| Formula | Symmetry | Case | Theory | Largest single-site spin moment (m_max) [Bohr magnetons] | Maximum on-site orbital magnetic moment (absolute value) [Bohr magnetons] |
|---|---|---|---|---|---|
| Gd1 O2 Sc1 | #166 | cell parameters taken from LuScO2 | PBEsol+SOC | 6.705 | 0.030 |